- ferroelectric lithium tantalate, In on the Li site (InLi): r2SCAN dNN(In–O) at q = +2 2.07 Å, off-centre displacement of the In atom at charge +2 0.08 Å, dNN(In–O) at q = +1 2.08 Å, off-centre displacement of the In atom at charge +1 0.05 Å, dNN(In–O) at q = 0 2.29 Å, off-centre displacement of the In atom at charge 0 0.46 Å
- low quartz (silica), complex of a H interstitial defect and N on the O site (H_i–N_O), charge +1, spin 1/2, about C1 symmetry, nucleus: O with 2 Si at 1.58 to 1.62 Å, 2.77 Å from the atom with the most spin: HSE06 ¹⁷O Fermi contact term -0.17 MHz, A_dip(¹⁷O) (A∥ = A_iso + 2A_dip) -4.01 MHz, ¹⁷O NQCC -5.53 MHz, η 0.29, N↑ − N↓ in the atom's Voronoi cell 0.020 electrons, net p-electron spin within the atom's projector augmented-wave sphere 0.018 electrons
- 4H-silicon carbide (P6_3mc), B interstitial defect (B_i), 4H polytype, charge +2, spin 1/2, about C3v symmetry, nucleus: Si with 4 C at 1.87 to 2.02 Å, 3.67 Å from the atom with the most spin, mean of 3 alike: r²SCAN on HSE06 geometries (remark: the isotropic part lacks core polarization) isotropic hyperfine interaction with the ²⁹Si nucleus -26.9 MHz, axial spin-dipolar term b of the ²⁹Si A-tensor (A∥ = a_iso + 2b) -2.62 MHz
- tetragonal ZrO2:La,Ta (P42/nmc, 12.5% La and 12.5% Ta relative to all cations), stress-free, one quasi-random Zr24La4Ta4O64 cell: LDA (remark: not checked against measurements) shortest axis of the pseudocubic unit cell 5.107 Å, second-longest pseudocubic lattice parameter 5.120 Å, longest edge of the pseudocubic cell 5.156 Å
- the reaction IrCl(CO)3* + SiH3* → Ir(CO)3* + SiH3Cl* on Si-terminated IrSi(011) (axes b < a < c): harmonic transition-state theory on RPBE//rev-vdW-DF2 (remark: only an estimate, as no saddle converged; further bonds break past the saddle) lg(kf/s⁻¹) at 200 °C, site-normalised, unit coverages 1.4, lg(kf/s⁻¹) at 300 °C, site-normalised, unit coverages 3.3, lg(kf/s⁻¹) at 400 °C, site-normalised, unit coverages 4.6, base-10 logarithm of the per-site reverse rate constant in s⁻¹ at 300 °C and unit coverages 9.5
- SiHN(CH3)2* → N(CH3)2* + SiH* on the Si-terminated C49-TiSi2(021) surface (a < c < b): r²SCAN+rVV10//rev-vdW-DF2 (remark: not checked against measurements) reaction energy at infinite separation of the adsorbed species -0.48 eV
- adsorbed Al monomer on TiN(111) precovered with one monolayer of O in the positions of the next N atoms: RPBE (remark: the same calculation in r2SCAN+rVV10 missed its lab check on metal adatoms; an idealized termination) E_ads (vs. isolated atom, negative = bound) -3.005 eV
- rutile TiO2 with 2 Ga for Ti and 1 O vacancy in 8 formula units, lowest arrangement found, stress-free, space group P1, the ideal rutile cell's axes a ≤ b: r²SCAN+rVV10 (remark: this method missed its lab check; functionals disagree on whether it's polar; the cell is polar, so this may be a frozen ferroelectric's response; undoped rutile TiO2 comes out much too soft) soft-mode frequency along the a axis 24 cm⁻¹, soft-mode wavenumber along b 24 cm⁻¹, frequency of the soft mode polarized along c 139 cm⁻¹, soft-mode dielectric strength normalised to the sum over all polar phonons (E ∥ a) 0.67, soft-mode dielectric strength normalised to the sum over all polar phonons (E ∥ b) 0.67, fractional soft-mode contribution to ε_ion along c 0.16
- non-crystalline In–Ga–Zn oxide with [In]:[Ga]:[Zn] = 2:2:1, O atom (bonded to 2 In and 1 Ga; 3.49 Å from the defect) at interstitial H (charge -1; as H on metal; nearest metals In at 1.7 Å, In at 3.1 Å, In at 3.2 Å, Ga at 3.4 Å and Ga at 3.5 Å): r2SCAN (remark: not checked against measurements; a learned potential made the glass; usually not the lowest form at this charge; includes a lasting rearrangement of the glass; without the cell's charged background, about 0.2 eV higher per unit of positive charge; with the core hole its sign may differ) O 1s binding energy shift in the initial-state approximation, relative to the O mean in the pristine film -0.10 eV, initial-state O 1s core-level shift (CLS) from the same atom's binding energy in the pristine structure -0.10 eV
- gaseous TiCl4(NCMe), name: (acetonitrile)tetrachlorotitanium: binary-encounter-Bethe (BEB) theory on Hartree-Fock orbitals with an ωB97M-V threshold (remark: not checked against measurements; Hartree-Fock's electronic state may differ from DFT's) Maxwellian electron-impact ionization rate coefficient at Te = 2 eV 3.6e-16 m³/s, Maxwellian electron-impact ionization rate coefficient at Te = 3 eV 3.5e-15 m³/s, Maxwellian electron-impact ionization rate coefficient at Te = 5 eV 2.6e-14 m³/s, Maxwellian electron-impact ionization rate coefficient at Te = 10 eV 1.4e-13 m³/s
- interstitial hydrogen near the interface between amorphous SiO2 and the underlying amorphous InGaZnO4, 4.1 Å into the amorphous SiO2 from interface 2, bonded to 1 O at charge +1, bonded to 1 Si at charge -1: HSE06 (remark: one site in one model; a metastable level; not converged with the cell's size; this method missed its lab check) (0/-1) charge transition level above the VBM of amorphous InGaZnO4 2.42 eV, CTL (0/-1) depth below the a-InGaZnO4 CBM 0.20 eV, (0/-1) charge transition level above the VBM of amorphous SiO2 3.30 eV, CTL (0/-1) depth below the a-SiO2 CBM 4.17 eV
- polar orthorhombic (Pca21) ZrO2 with Lu on 12.5% of the cation sites and compensating vacancies on 3.12% of the O sites, stress-free, one quasi-random Zr28Lu4O62 cell, uniform polarization reversal with the polar and spacer layers swapping roles: HSE06 on r²SCAN+rVV10 geometries (remark: not checked against measurements) activation barrier for ferroelectric switching 28.8 meV per formula unit